a-SiO₂ with an OH site density of 4.1 sites/nm², reaction O-[C3H9Si]* + Hf(MeCp)2Me(OMe) → O-Hf(MeCp)2(OMe)* + [C3H9Si]Me (Hf(MeCp)2Me(OMe) = methoxo(methyl)bis(methylcyclopentadienyl)hafnium) at a full inhibitor layer of (dimethylamino)trimethylsilane (bound by SiMe3(NMe2) + H* → SiC3H9* + C2H7N; 2.8 per nm²), less one molecule per cell,, lateral cell area 1.45 nm², under 10 Pa of gas by transition-state theory on HSE06-D3(BJ)//r²SCAN+rVV10 (remark: not checked against measurements; an unconfirmed saddle; one patch of a glass that a learned potential made; the slab has a lower form; with estimated vibrations) => base-10 logarithm of the unimolecular rate constant from the adsorbed state in s⁻¹ at 250 °C -12.0